Simulation summary

r²SCAN predicts that an additional aluminum atom in the amorphous GeS₂ matrix (q = +3, EF = Eg/2 above the VBM, average of the lowest-energy sites of all cells) (remark: not checked against measurements; a learned potential made the glass; charge or spin leaves the guest in some cells; the guest binds to a flaw of the glass in some cells) has a solution energy (against bulk Al) of 0.61 eV and a solution energy (against a free Al atom) of -2.98 eV.

r2SCAN+rVV10 on rescaled r2SCAN geometries predicts that O trapped at a vacancy of Ru in RuTi [Pm-3m] (O next to 1 Ru and 4 Ti, including the vacancy's formation, O taken from O2 gas, removed Ru referred to the pure element) (remark: not checked against measurements) has a solution energy (without zero-point energy) of -1.27 eV and a solution energy (with zero-point energy from r2SCAN) of -1.23 eV.

PBEsol on r2SCAN geometries gives Y on Ti's site in Ti2N [P42/mnm] (rich limits set by the pure elements or spontaneous vacancies, ignoring other compounds) (remark: not checked against measurements) a solution energy (Ti-rich, Y from bulk Y) of 1.99 eV and a solution energy (N-rich, Y from bulk Y) of -0.22 eV.

PBEsol on r2SCAN geometries predicts that a Cdᵢ center in tungsten disilicide [I4/mmm, tetragonal] (remark: not checked against measurements; may not be converged with the cell's size; a lower, disordered structure isn't counted; it pushes an atom of Si off its site) has a solution energy (against bulk Cd) of 8.08 eV.